First-principles data

With DFT (PBEsol), we obtain for the Cu–vacancy pair moving on the Nb sublattice in Nb (path: the lowest for long-range travel) (remark: an unconfirmed saddle; this method missed its lab check) a migration volume (positive if pressure raises the barrier) of 2.1 Å³.
Calculations on the B–vacancy pair moving on the C sublattice in C [Fd-3m, cubic] (path: the lowest for long-range travel, charge -1) with hybrid DFT (HSE06) (remark: the same calculation in r2SCAN missed its lab check) yield a migration volume (positive if pressure raises the barrier) of -0.5 Å³, a slope of the migration barrier with tensile biaxial strain in the (001) plane (minimum over orientations) of -1 meV/%, a slope of the migration barrier with tensile biaxial strain in the (001) plane (maximum over orientations) of 76 meV/%, a slope of the migration barrier with tensile strain under uniaxial stress along [110] (minimum over orientations) of -155 meV/% and a slope of the migration barrier with tensile strain under uniaxial stress along [110] (maximum over orientations) of 230 meV/%.
With DFT (r2SCAN), we obtain for Ag_i diffusion in ordered Hf0.5Zr0.5O2 [Pc, monoclinic] (an ordered alloy, path: the lowest for long-range travel along one line, charge +1) (remark: a rival form or path lies close; not checked against measurements) a migration volume (positive if pressure raises the barrier) of 3.4 Å³, a slope of the migration barrier with tensile biaxial strain in the (001) plane of -145 meV/% and a slope of the migration barrier with tensile strain under uniaxial stress along [100] of -88 meV/%.
With DFT (PBEsol), we obtain for N_i diffusion in Pt (path: the lowest for long-range travel) (remark: this method missed its lab check) a migration volume (positive if pressure raises the barrier) of 1.5 Å³, a slope of the migration barrier with tensile biaxial strain in the (111) plane (minimum over orientations) of -129 meV/%, a slope of the migration barrier with tensile biaxial strain in the (111) plane (maximum over orientations) of 18 meV/%, a slope of the migration barrier with tensile strain under uniaxial stress along [100] (minimum over orientations) of -48 meV/% and a slope of the migration barrier with tensile strain under uniaxial stress along [100] (maximum over orientations) of 81 meV/%.
With DFT (PBEsol), we obtain for As_i diffusion in hafnon (HfSiO4) (path: the lowest for long-range travel along one line, charge -1) (remark: a rival form or path lies close; not checked against measurements) a migration volume (positive if pressure raises the barrier) of 0.0 Å³, a slope of the migration barrier with tensile biaxial strain in the (001) plane of -92 meV/%, a slope of the migration barrier with tensile strain under uniaxial stress along [100] (minimum over orientations) of -103 meV/% and a slope of the migration barrier with tensile strain under uniaxial stress along [100] (maximum over orientations) of 17 meV/%.
With DFT (PBEsol), we obtain for Na_i diffusion in InP (path: the lowest for long-range travel, charge +1) (remark: the same calculation in r2SCAN missed its lab check) a migration volume (positive if pressure raises the barrier) of 2.8 Å³, a slope of the migration barrier with tensile biaxial strain in the (001) plane of -10 meV/%, a slope of the migration barrier with tensile strain under uniaxial stress along [110] (minimum over orientations) of -27 meV/% and a slope of the migration barrier with tensile strain under uniaxial stress along [110] (maximum over orientations) of 16 meV/%.
Calculations on Co migration by the interstitial mechanism in hexagonal La2O3 [P-3m1] (path: the lowest for long-range travel within one plane, charge 0) with DFT (PBEsol) (remark: a rival form or path lies close; not checked against measurements) yield a migration volume (positive if pressure raises the barrier) of -3.2 Å³.
Calculations on O_i diffusion in 4H-SiC [P63mc, hexagonal] (path: the lowest for long-range travel within one plane, charge 0) with DFT (r2SCAN) (remark: a rival form or path lies close; not checked against measurements) yield a migration volume (positive if pressure raises the barrier) of 0.5 Å³, a slope of the migration barrier with tensile biaxial strain in the (001) plane of -313 meV/%, a slope of the migration barrier with tensile strain under uniaxial stress along [100] (minimum over orientations) of -152 meV/% and a slope of the migration barrier with tensile strain under uniaxial stress along [100] (maximum over orientations) of -112 meV/%.
With RPBE, we obtain for the Cr–vacancy pair moving on the Ir sublattice in Ir (path: the lowest for long-range travel) (remark: a rival form or path lies close; the same calculation in PBEsol missed its lab check) a migration volume (positive if pressure raises the barrier) of 3.0 Å³, a slope of the migration barrier with tensile biaxial strain in the (111) plane (minimum over orientations) of -146 meV/%, a slope of the migration barrier with tensile biaxial strain in the (111) plane (maximum over orientations) of -73 meV/%, a slope of the migration barrier with tensile strain under uniaxial stress along [100] (minimum over orientations) of -131 meV/% and a slope of the migration barrier with tensile strain under uniaxial stress along [100] (maximum over orientations) of 24 meV/%.
With DFT (r2SCAN), we obtain for the Cu–vacancy pair moving on the Ti sublattice in hcp Ti (path: the lowest for long-range travel within one plane) (remark: a rival form or path lies close; the same calculation in PBEsol missed its lab check) a migration volume (positive if pressure raises the barrier) of 0.9 Å³, a slope of the migration barrier with tensile biaxial strain in the (001) plane of -75 meV/%, a slope of the migration barrier with tensile strain under uniaxial stress along [100] (minimum over orientations) of -48 meV/% and a slope of the migration barrier with tensile strain under uniaxial stress along [100] (maximum over orientations) of 26 meV/%.
With DFT (PBEsol), we obtain for Ge migration by the vacancy mechanism in hcp Ru [P63/mmc] (path: the lowest for long-range travel, on Ru's site, paired with a vacancy of Ru) (remark: a rival form or path lies close; this method missed its lab check) a migration volume (positive if pressure raises the barrier) of 2.0 Å³, a slope of the migration barrier with tensile biaxial strain in the (001) plane of -83 meV/%, a slope of the migration barrier with tensile strain under uniaxial stress along [100] (minimum over orientations) of -73 meV/% and a slope of the migration barrier with tensile strain under uniaxial stress along [100] (maximum over orientations) of 55 meV/%.
Calculations on S_i diffusion in low quartz (SiO2) (path: the lowest for long-range travel along one line, charge -2) with hybrid DFT (HSE06) (remark: a rival form or path lies close; not checked against measurements) yield a migration volume (positive if pressure raises the barrier) of 7.4 Å³, a slope of the migration barrier with tensile biaxial strain in the (001) plane of -16 meV/%, a slope of the migration barrier with tensile strain under uniaxial stress along [100] (minimum over orientations) of -27 meV/% and a slope of the migration barrier with tensile strain under uniaxial stress along [100] (maximum over orientations) of 22 meV/%.
Calculations on C migration by the vacancy mechanism in alpha-Al2O3 [R-3c] (path: the lowest for long-range travel, on O's site, paired with a vacancy of O, charge 0) with DFT (r2SCAN) (remark: a rival form or path lies close; not checked against measurements) yield a migration volume (positive if pressure raises the barrier) of 4.1 Å³, a slope of the migration barrier with tensile biaxial strain in the (001) plane of -393 meV/%, a slope of the migration barrier with tensile strain under uniaxial stress along [100] (minimum over orientations) of -247 meV/% and a slope of the migration barrier with tensile strain under uniaxial stress along [100] (maximum over orientations) of -1 meV/%.
With DFT (r2SCAN), we obtain for Zr migration by the vacancy mechanism in Cu [Fm-3m] (path: the lowest for long-range travel, on Cu's site, paired with a vacancy of Cu) (remark: the same calculation in PBEsol missed its lab check) a migration volume (positive if pressure raises the barrier) of 2.6 Å³, a slope of the migration barrier with tensile biaxial strain in the (111) plane (minimum over orientations) of -50 meV/%, a slope of the migration barrier with tensile biaxial strain in the (111) plane (maximum over orientations) of -19 meV/%, a slope of the migration barrier with tensile strain under uniaxial stress along [100] (minimum over orientations) of -63 meV/% and a slope of the migration barrier with tensile strain under uniaxial stress along [100] (maximum over orientations) of 50 meV/%.
Calculations on the N–vacancy pair moving on the O sublattice in ferroelectric orthorhombic HfO2 (path: the lowest for long-range travel along one line, charge -1) with hybrid DFT (HSE06) (remark: a change of spin could lower the barrier; a rival form or path lies close; not checked against measurements) yield a migration volume (positive if pressure raises the barrier) of 2.6 Å³, a slope of the migration barrier with tensile biaxial strain in the (001) plane of 38 meV/% and a slope of the migration barrier with tensile strain under uniaxial stress along [100] of 23 meV/%.
With DFT (PBEsol), we obtain for Al_i diffusion in GaAs (path: the lowest for long-range travel, charge +1) (remark: a rival form or path lies close; the same calculation in r2SCAN missed its lab check) a migration volume (positive if pressure raises the barrier) of 5.2 Å³, a slope of the migration barrier with tensile biaxial strain in the (001) plane of -25 meV/%, a slope of the migration barrier with tensile strain under uniaxial stress along [110] (minimum over orientations) of -42 meV/% and a slope of the migration barrier with tensile strain under uniaxial stress along [110] (maximum over orientations) of 18 meV/%.
With DFT (r2SCAN), we obtain for H_i diffusion in Rh (path: the lowest for long-range travel) (remark: the same calculation in PBEsol missed its lab check) a migration volume (positive if pressure raises the barrier) of 1.3 Å³, a slope of the migration barrier with tensile biaxial strain in the (111) plane (minimum over orientations) of -78 meV/%, a slope of the migration barrier with tensile biaxial strain in the (111) plane (maximum over orientations) of -18 meV/% and a slope of the migration barrier with tensile strain under uniaxial stress along [100] of -9 meV/%.
With hybrid DFT (HSE06), we obtain for Hf_i diffusion in Si (path: the lowest for long-range travel, charge 0) (remark: a change of spin could lower the barrier; the same calculation in r2SCAN missed its lab check) a migration volume (positive if pressure raises the barrier) of 11.0 Å³, a slope of the migration barrier with tensile biaxial strain in the (001) plane (minimum over orientations) of -100 meV/%, a slope of the migration barrier with tensile biaxial strain in the (001) plane (maximum over orientations) of -55 meV/%, a slope of the migration barrier with tensile strain under uniaxial stress along [110] (minimum over orientations) of -120 meV/% and a slope of the migration barrier with tensile strain under uniaxial stress along [110] (maximum over orientations) of 27 meV/%.
Calculations on Ga_i diffusion in cubic Y2O3 [Ia-3, cubic] (path: the lowest for long-range travel, charge +1) with DFT (PBEsol) (remark: a rival form or path lies close; not checked against measurements) yield a migration volume (positive if pressure raises the barrier) of 5.2 Å³, a slope of the migration barrier with tensile biaxial strain in the (001) plane (minimum over orientations) of -92 meV/%, a slope of the migration barrier with tensile biaxial strain in the (001) plane (maximum over orientations) of 14 meV/%, a slope of the migration barrier with tensile strain under uniaxial stress along [110] (minimum over orientations) of -37 meV/% and a slope of the migration barrier with tensile strain under uniaxial stress along [110] (maximum over orientations) of 9 meV/%.
Calculations on F migration by the vacancy mechanism in beta-Ga2O3 [C2/m] (path: the lowest for long-range travel along one line, on O's site, paired with a vacancy of O, charge +3) with DFT (r2SCAN) (remark: the pair may not be bound; a rival form or path lies close; not checked against measurements) yield a migration volume (positive if pressure raises the barrier) of -3.1 Å³, a slope of the migration barrier with tensile biaxial strain in the (001) plane of 83 meV/% and a slope of the migration barrier with tensile strain under uniaxial stress along [100] of 115 meV/%.
With hybrid DFT (HSE06), we obtain for La migration by the vacancy mechanism in wurtzite GaN [P63mc] (path: the lowest for long-range travel within one plane, on Ga's site, paired with a vacancy of Ga, charge -3) (remark: a rival form or path lies close; not checked against measurements) a migration volume (positive if pressure raises the barrier) of 2.8 Å³, a slope of the migration barrier with tensile biaxial strain in the (001) plane of -111 meV/%, a slope of the migration barrier with tensile strain under uniaxial stress along [100] (minimum over orientations) of -75 meV/% and a slope of the migration barrier with tensile strain under uniaxial stress along [100] (maximum over orientations) of -17 meV/%.
With DFT (PBEsol), we obtain for the Pd–vacancy pair moving on the Ti sublattice in C54 TiSi2 (path: the lowest for long-range travel) (remark: a rival form or path lies close; not checked against measurements) a migration volume (positive if pressure raises the barrier) of 8.4 Å³, a slope of the migration barrier with tensile biaxial strain in the (001) plane of -126 meV/% and a slope of the migration barrier with tensile strain under uniaxial stress along [100] of -70 meV/%.
Calculations on Au migration by the interstitial mechanism in InGaZnO4 [P2/m] (with its cations ordered, path: the lowest for long-range travel along one line, charge +1) with hybrid DFT (HSE06) (remark: depends on the cell's size; a rival form or path lies close; not checked against measurements) yield a migration volume (positive if pressure raises the barrier) of -5.1 Å³, a slope of the migration barrier with tensile biaxial strain in the (001) plane of 116 meV/% and a slope of the migration barrier with tensile strain under uniaxial stress along [100] of 99 meV/%.
Calculations on the Cu–vacancy pair moving on the Zn sublattice in ZnO (path: the lowest for long-range travel within one plane, charge -2) with DFT (PBEsol) (remark: a rival form or path lies close; not checked against measurements) yield a migration volume (positive if pressure raises the barrier) of -6.0 Å³.
Calculations on the Ge–vacancy pair moving on the Si sublattice in MnP-type NiSi [Pnma, orthorhombic] (path: the lowest for long-range travel along one line) with DFT (r2SCAN) (remark: a rival form or path lies close; not checked against measurements) yield a migration volume (positive if pressure raises the barrier) of 5.0 Å³, a slope of the migration barrier with tensile biaxial strain in the (001) plane of -84 meV/% and a slope of the migration barrier with tensile strain under uniaxial stress along [100] of -56 meV/%.
With RPBE, we obtain for the O–vacancy pair moving on the N sublattice in θ-TaN (path: the lowest for long-range travel within one plane) (remark: a rival form or path lies close; not checked against measurements) a migration volume (positive if pressure raises the barrier) of 2.8 Å³, a slope of the migration barrier with tensile biaxial strain in the (001) plane of -96 meV/%, a slope of the migration barrier with tensile strain under uniaxial stress along [100] (minimum over orientations) of -69 meV/% and a slope of the migration barrier with tensile strain under uniaxial stress along [100] (maximum over orientations) of 37 meV/%.
Calculations on the Ge–vacancy pair moving on the Mo sublattice in Mo (path: the lowest for long-range travel) with DFT (r2SCAN) (remark: the same calculation in PBEsol missed its lab check) yield a migration volume (positive if pressure raises the barrier) of 0.0 Å³, a slope of the migration barrier with tensile biaxial strain in the (110) plane (minimum over orientations) of -54 meV/%, a slope of the migration barrier with tensile biaxial strain in the (110) plane (maximum over orientations) of 45 meV/%, a slope of the migration barrier with tensile strain under uniaxial stress along [100] (minimum over orientations) of -21 meV/% and a slope of the migration barrier with tensile strain under uniaxial stress along [100] (maximum over orientations) of 10 meV/%.
With hybrid DFT (HSE06), we obtain for S_i diffusion in AlN (path: the lowest for long-range travel within one plane, charge -2) (remark: depends on the cell's size; a rival form or path lies close; not checked against measurements) a migration volume (positive if pressure raises the barrier) of 6.1 Å³, a slope of the migration barrier with tensile biaxial strain in the (001) plane of 128 meV/%, a slope of the migration barrier with tensile strain under uniaxial stress along [100] (minimum over orientations) of 9 meV/% and a slope of the migration barrier with tensile strain under uniaxial stress along [100] (maximum over orientations) of 74 meV/%.
Calculations on B_i diffusion in Ag (path: the lowest for long-range travel) with DFT (r2SCAN) (remark: the same calculation in PBEsol missed its lab check) yield a migration volume (positive if pressure raises the barrier) of 3.6 Å³, a slope of the migration barrier with tensile biaxial strain in the (111) plane (minimum over orientations) of -117 meV/%, a slope of the migration barrier with tensile biaxial strain in the (111) plane (maximum over orientations) of 66 meV/%, a slope of the migration barrier with tensile strain under uniaxial stress along [100] (minimum over orientations) of -29 meV/% and a slope of the migration barrier with tensile strain under uniaxial stress along [100] (maximum over orientations) of 48 meV/%.
Calculations on Ag_i diffusion in Ge (path: the lowest for long-range travel, charge +1) with hybrid DFT (HSE06) (remark: the same calculation in r2SCAN missed its lab check) yield a migration volume (positive if pressure raises the barrier) of 3.4 Å³, a slope of the migration barrier with tensile biaxial strain in the (001) plane of -20 meV/%, a slope of the migration barrier with tensile strain under uniaxial stress along [110] (minimum over orientations) of -25 meV/% and a slope of the migration barrier with tensile strain under uniaxial stress along [110] (maximum over orientations) of 6 meV/%.
Calculations on the In–vacancy pair moving on the Al sublattice in Al (path: the lowest for long-range travel) with DFT (r2SCAN) (remark: the same calculation in PBEsol missed its lab check) yield a migration volume (positive if pressure raises the barrier) of 4.2 Å³, a slope of the migration barrier with tensile biaxial strain in the (111) plane (minimum over orientations) of -41 meV/%, a slope of the migration barrier with tensile biaxial strain in the (111) plane (maximum over orientations) of -17 meV/%, a slope of the migration barrier with tensile strain under uniaxial stress along [100] (minimum over orientations) of -54 meV/% and a slope of the migration barrier with tensile strain under uniaxial stress along [100] (maximum over orientations) of 23 meV/%.
With DFT (r2SCAN), we obtain for As_i diffusion in GaP (path: the lowest for long-range travel, charge -1) (remark: a rival form or path lies close; not checked against measurements) a migration volume (positive if pressure raises the barrier) of -0.7 Å³, a slope of the migration barrier with tensile biaxial strain in the (001) plane (minimum over orientations) of -41 meV/%, a slope of the migration barrier with tensile biaxial strain in the (001) plane (maximum over orientations) of 95 meV/%, a slope of the migration barrier with tensile strain under uniaxial stress along [110] (minimum over orientations) of -26 meV/% and a slope of the migration barrier with tensile strain under uniaxial stress along [110] (maximum over orientations) of 120 meV/%.